First-principles data

According to DFT (r2SCAN), Ag in an interstitial position in Nb$_4$N$_3$ (niobium nitride) (I4/mmm) (remark: not checked against measurements) has a heat of solution of Ag from bulk silver of 6.01 eV.

At the PBEsol on r2SCAN geometries level, a substitutional Cd impurity in copper (Cu) (Fm$\bar{3}$m) (remark: not checked against measurements) shows a heat of solution of Cd from bulk cadmium of 0.53 eV.

At the PBE0-D3(BJ) on r2SCAN+rVV10 geometries level, one H2 molecule in amorphous GeO2 (at one cell's lowest site, centred 2.89 Å from the nearest atom of the undisturbed glass, closest contact H to O 2.75 Å) (remark: not checked against measurements; a learned potential made the glass) shows an E$_{sol}$ (vs. free gas, < 0 if bound) of -0.15 eV.

According to RPBE on r2SCAN geometries, interstitial W in MoP (P-6m2) (remark: not checked against measurements; it pushes an atom of Mo off its site) has a heat of solution of W from bulk tungsten of 7.66 eV.

At the optB86b-vdW on r2SCAN geometries level, vanadium incorporated on the Si sublattice in trimolybdenum silicide (Mo$_3$Si) (Pm$\bar{3}$n) (remark: not checked against measurements) shows a heat of solution of vanadium (references: bulk V and bulk Si) of 1.44 eV.

At the optB86b-vdW on r2SCAN geometries level, Be incorporated on the N sublattice in hafnium(III) nitride (HfN) (Fm$\bar{3}$m) (remark: not checked against measurements) shows a dissolution energy of Be with bulk Be and N$_2$ as reference states of 4.61 eV.

At the optB86b-vdW on r2SCAN geometries level, Rh incorporated on the C sublattice in titanium(IV) carbide (TiC) (Fm$\bar{3}$m) (remark: not checked against measurements) shows a defect formation energy of dissolved Rh, carbon chemical potential from diamond, Rh from its bulk of 5.07 eV.

At the RPBE on r2SCAN geometries level, Be in an interstitial position in iridium monosilicide (IrSi) (Pnma) (remark: not checked against measurements) shows a heat of solution of Be from bulk beryllium of -0.13 eV.